DFT results

TlPd2GaSe4 (thallium palladium gallium selenide) (P4/nmm) by DFT-HSE06 => theoretical bandgap 0.65 eV
Ti19AsS36 (P-3m1) by DFT-r2SCAN => modulus of rigidity (G) 33 GPa, elastic modulus 79 GPa
BaCuGe (barium copper germanide) (C2/m), (010) surface by DFT-r2SCAN => work function φ 1.68 eV
hexagonal YGaO3 (P6_3cm), (11-20) surface by r²SCAN+rVV10 => ionization potential 6.13 eV
2H-Ag by DFT-r2SCAN => magnetic moment 0.00 Bohr magnetons per atom
La2YO3 (P-3m1) by r²SCAN+rVV10 => modulus of rigidity (G) 74 GPa, elastic modulus 189 GPa
Li-Sr compound Li8Sr (I4/mmm), (110) surface by RPBE => N adsorption energy (RPBE) -1.39 eV
Pd5Ge2 (C2/c) by DFT-r2SCAN => magnetic moment 0.00 Bohr magnetons per atom
ordered Ta0.5Nb0.5B (Pmn2_1), (121) surface by DFT-r2SCAN => surface energy 3.36 J/m2
Zn2Ge3O8 (C2/c) by DFT-r2SCAN => magnetic moment 0.00 Bohr magnetons per atom
NiMnGe2O6 (R-3) by r²SCAN+U => modulus of rigidity (G) 85 GPa, elastic modulus 223 GPa
GdHfTaO6 (Pna21) by DFT-r2SCAN => modulus of rigidity (G) 89 GPa, elastic modulus 229 GPa
HfTa3PbB4 (hafnium tantalum lead boride) (Imm2) by DFT-r2SCAN => theoretical density 13.23 g/cc, energy relative to the most stable decomposition products 211 meV per atom, cohesion energy 7.01 eV per atom, electronic density of states at the Fermi level N(EF) 0.35 per eV per atom
Sr4HfO6 (R-3c) by the study of doping limits (r²SCAN, against HSE06's band edges) => n-type Fermi-level pinning position below the conduction band edge 0.82 eV, lowest Fermi level attainable by p-type doping, referenced to the VBM 1.39 eV
Fe2Cr4O15 (iron chromium oxide) (C2) by r²SCAN+U+rVV10 => maximum local magnetic moment 3.89 μB, saturation magnetization 0.00 T, energetic preference for ferromagnetism over the lowest-lying alternative ordering -3 meV per magnetic atom
NaErPd6O8 (sodium erbium palladium oxide) (Pm-3) by DFT-r2SCAN => ΔHf -1.29 eV per atom
Zr-Ag-Al compound Zr2Ag2Al (I4/mmm), (001) surface by DFT-r2SCAN => work function φ 3.52 eV
YHf2N3 (yttrium hafnium nitride) (P-3m1) by the RPA on the rivals' mixture (on r²SCAN's orbitals) => ΔE_RPA relative to the competing phase mixture 17 meV per atom
Cd4Se3S (Pmn21) by HSE06+D3 => theoretical bandgap 1.78 eV
Pd8Zn3Al4Ge (palladium zinc aluminum germanide) (Pm-3m) by DFT-r2SCAN => average volume per atom 14.2 A^3/atom
TlAlO2 (thallium aluminum oxide) (R-3m) by DFT-r2SCAN => magnetic moment 0.00 Bohr magnetons per atom
Rb2AgVTe4 (rubidium silver vanadium telluride) (Fddd), (013) surface by r²SCAN+rVV10 (remark: perhaps lowered by a distortion) => surface energy 0.23 J/m2
KHg2AlO4 (potassium mercury aluminum oxide) (P2/c) by DFT-HSE06 => theoretical lowest direct bandgap 3.81 eV
Pd7Se6 (palladium selenide) (P4/mmm) by DFT-r2SCAN => theoretical density 8.20 g/cc, energy relative to the most stable decomposition products 28 meV per atom, cohesion energy 3.72 eV per atom, electronic density of states at the Fermi level N(EF) 0.53 per eV per atom